First-principles data

Formula & Case & Functional & H-N distance (forming bond) [Å] & MBO(H···N) for the bond being formed \\
\hline
transition state of the gas-phase silylation Sc(Me-amd)Cp2 + SiH4 → Sc(SiH3)Cp2 + HMe-amd & singlet path; HMe-amd: N,N'-dimethylacetamidine, Me-amd: N,N'-dimethylacetamidinate & ωB97X-D3(BJ) & 1.37 & 0.24 \\